vdW-DF2 run on EtI adsorbed on bare β-Mo2N(001), coverage 0.69 per nm², reacted: split into C2H5 (on Mo) and I (on Mo), 1 I-C bond opened (remark: the same calculation in r2SCAN+rVV10 missed its lab check; the surface is metastable, as it has a lower form; other products may be lower) finished: reactive adsorption energy from the gas (negative if exothermic) = -2.48 eV
rev-vdW-DF2 run on SiHMe3 adsorbed on Mo(110), with half a layer of O in threefold hollows (2×1), coverage 0.89 per nm², reacted: split into SiC3H9 (on O) and H (on Mo), 1 Si-H bond opened (remark: not checked against measurements; other products may be lower) finished: reactive adsorption energy from the gas (negative if exothermic) = -1.65 eV
HSE06-D3//r2SCAN+rVV10 run on CH2 adsorbed on OH-terminated amorphous Al2O3 (7.2 OH nm⁻²), coverage 0.90 per nm², reacted: CH3 (with H from the surface, on O) (remark: not checked against measurements; one small patch, and a learned potential made the glass; the surface is metastable, as it has a lower form; other products may be lower) finished: reactive adsorption energy from the gas (negative if exothermic) = -4.05 eV
vdW-DF2 run on PCl3 adsorbed on Ru(0001), with a quarter layer of O in hcp hollows (2×2), coverage 0.99 per nm², reacted: split into PCl (on O and Ru) and 2 × Cl (on Ru), 2 P-Cl bonds opened (remark: not checked against measurements; other products may be lower) finished: reactive adsorption energy from the gas (negative if exothermic) = -2.57 eV
RPBE-D3//r2SCAN+rVV10 run on SiHMe3 adsorbed on dried amorphous SiO2, with strained, exposed Si and 1.4 free OH per nm², coverage 0.69 per nm², reacted: split into SiC3H9 (on O) and H (on Si), 1 Si-H bond opened (remark: the same calculation in r2SCAN+rVV10 missed its lab check; one small patch, and a learned potential made the glass; the surface is metastable, as it has a lower form; other products may be lower) finished: reactive adsorption energy from the gas (negative if exothermic) = -2.81 eV
vdW-DF2 run on SiH(NMe2)3 adsorbed on bare Ti(0001), coverage 0.84 per nm², reacted: split into SiC6H17N3 (on Ti) and 2 × H (on Ti), 1 Si-H and 1 C-H bonds opened (remark: the same calculation in r2SCAN+rVV10 missed its lab check; other products may be lower) finished: reactive adsorption energy from the gas (negative if exothermic) = -3.24 eV
rev-vdW-DF2//r2SCAN+rVV10 run on acetylacetone (enol) adsorbed on bare monoclinic HfO2(001), coverage 0.95 per nm², reacted: split into C5H7O2 (on Hf) and H (on O), 1 O-H bond opened (remark: the surface is metastable, as it has a lower form; other products may be lower) finished: reactive adsorption energy from the gas (negative if exothermic) = -3.57 eV
rev-vdW-DF2//r2SCAN+rVV10 run on SiMe3Cl adsorbed on fluorinated β-Ga2O3(010), with 2.9 terminal F and 8.7 bridging F per nm², coverage 0.73 per nm², reacted: split into SiC3H9 (on F) and Cl (on Ga), 1 Si-Cl bond opened (remark: not checked against measurements; the surface is metastable, as it has a lower form; other products may be lower) finished: reactive adsorption energy from the gas (negative if exothermic) = -1.68 eV
RPBE-D3//r2SCAN+rVV10 run on Si2H6/wurtzite ZnO(10-10) adsorption system, fluorinated surface with 11.9 fluorine atoms/nm², coverage 0.75 per nm², reacted: split into SiH3 (on F) and SiH3 (on O), 1 Si-Si bond opened (remark: not checked against measurements; electrons probably enter the slab's conduction band, so it's sensitive to the cell and method; the surface is metastable, as it has a lower form; other products may be lower) finished: reactive adsorption energy from the gas (negative if exothermic) = -1.34 eV
rev-vdW-DF2//r2SCAN+rVV10 run on acetylacetone (enol) adsorbed on bare Si(100), with buckled dimers (p(2×2)), coverage 0.85 per nm², reacted: split into C5H7O (on Si) and OH (on Si), 1 C-O bond opened (remark: the same calculation in r2SCAN+rVV10 missed its lab check; other products may be lower) finished: reactive adsorption energy from the gas (negative if exothermic) = -3.20 eV
rev-vdW-DF2//r2SCAN+rVV10 run on SF6 adsorbate on a clean GaN(10-10) substrate, coverage 1.01 per nm², reacted: split into SF3 (on N), F (on N) and 2 × F (on Ga), 3 S-F bonds opened (remark: not checked against measurements; other products may be lower) finished: reactive adsorption energy from the gas (negative if exothermic) = -2.63 eV
RPBE-D3//r2SCAN+rVV10 run on Sn(NMe2)4 adsorbed on Si0.5Ge0.5(100), with OH on each dimer's Si and H on its Ge, on alternate sides of the row, coverage 0.82 per nm², reacted: SnC8H26N4 (with H2 from the surface, on Ge) (remark: not checked against measurements; one random arrangement of the alloy; other products may be lower) finished: reactive adsorption energy from the gas (negative if exothermic) = -2.13 eV
vdW-DF2 run on SiH3Cl adsorbate on a clean RuAl(110) substrate, coverage 1.00 per nm², reacted: split into SiH (on Ru), 2 × H (on Ru) and Cl (on Al and Ru), 2 Si-H and 1 Si-Cl bonds opened (remark: the same calculation in r2SCAN+rVV10 missed its lab check; other products may be lower) finished: reactive adsorption energy from the gas (negative if exothermic) = -2.07 eV
HSE06-D3//r2SCAN+rVV10 run on NH adsorbed on β-Si3N4(0001) with 6.0 NH2 and 6.0 NH per nm², coverage 0.67 per nm², reacted: N2H3 (with NH2 from the surface, on Si) (remark: not checked against measurements; other products may be lower) finished: reactive adsorption energy from the gas (negative if exothermic) = -2.61 eV
ωB97M-V//r2SCAN+rVV10 run on HCl adsorbed on zinc-blende ZnS(110), with one H2S for each top Zn, a third of them split into SH and H, coverage 0.82 per nm², reacted: split into Cl (on Zn) and H (on S), 1 Cl-H bond opened (remark: not checked against measurements; the surface is metastable, as it has a lower form; other products may be lower) finished: reactive adsorption energy from the gas (negative if exothermic) = -0.63 eV
rev-vdW-DF2 run on adsorbed SnI4 on bare Cu(111), coverage 1.14 per nm², reacted: split into SnI2 (on Cu) and 2 × I (on Cu), 2 I-Sn bonds opened (remark: the same calculation in r2SCAN+rVV10 missed its lab check) finished: reactive adsorption energy from the gas (negative if exothermic) = -4.75 eV
rev-vdW-DF2 run on SiMe2Cl2 adsorbed on bare TiN(100), coverage 0.86 per nm², reacted: split into SiC2H6Cl (on Ti) and Cl (on Ti), 1 Si-Cl bond opened (remark: the same calculation in r2SCAN+rVV10 missed its lab check; other products may be lower) finished: reactive adsorption energy from the gas (negative if exothermic) = -1.46 eV
rev-vdW-DF2//r2SCAN+rVV10 run on SiH2Cl2 adsorbed on hydroxylated monoclinic ZrO2(-111), with 4.5 bridging OH per nm², coverage 0.75 per nm², reacted: split into SiH2 (on O) and 2 × Cl (on Zr), 2 Si-Cl bonds opened (remark: not checked against measurements; other products may be lower) finished: reactive adsorption energy from the gas (negative if exothermic) = -1.59 eV
rev-vdW-DF2 run on adsorption of N2H4 on Ta-terminated θ-TaN(0001) (bare), coverage 1.12 per nm², reacted: split into 2 × NH2 (on Ta), 1 N-N bond opened (remark: the same calculation in r2SCAN+rVV10 missed its lab check; the surface is metastable, as it has a lower form; other products may be lower) finished: reactive adsorption energy from the gas (negative if exothermic) = -5.56 eV
RPBE run on adsorbed PH3 on bare Ni(111), coverage 1.20 per nm², reacted: split into PH (on Ni) and 2 × H (on Ni), 2 P-H bonds opened (remark: the same calculation in r2SCAN+rVV10 missed its lab check; other products may be lower) finished: reactive adsorption energy from the gas (negative if exothermic) = -1.83 eV
r2SCAN+rVV10 run on Si(nPr)Cl3 adsorbed on bare Cu2O(111), coverage 0.81 per nm², reacted: split into SiC3H7Cl2 (on Cu and O) and Cl (on Cu), 1 Si-Cl bond opened (remark: not checked against measurements; other products may be lower) finished: reactive adsorption energy from the gas (negative if exothermic) = -2.68 eV
ωB97M-V//r2SCAN+rVV10 run on acetic acid adsorbed on AlN(0001), with NH2 on three in four of the top Al atoms and NH3 on the rest, coverage 1.00 per nm², reacted: split into C2H3O2 (unbound) and H (on N), 1 O-H bond opened (remark: not checked against measurements; the slab has an unscreened polarization field; other products may be lower) finished: reactive adsorption energy from the gas (negative if exothermic) = -0.76 eV
r2SCAN+rVV10 run on Co(CO)3(NO) on p(2×2)-O/Ir(111), 0.25 ML O in fcc hollows, coverage 0.98 per nm², reacted: split into CoC2NO3 (on Ir) and CO (on Ir and O), 1 Co-C bond opened and 1 Co-O bond formed (remark: not checked against measurements; other products may be lower) finished: reactive adsorption energy from the gas (negative if exothermic) = -3.16 eV
r2SCAN+rVV10 run on NF3 on clean Ge(100)-p(2×2) with buckled dimers, coverage 0.78 per nm², reacted: split into NF2 (on Ge) and F (on Ge), 1 F-N bond opened (remark: this method missed its lab check; other products may be lower) finished: reactive adsorption energy from the gas (negative if exothermic) = -3.51 eV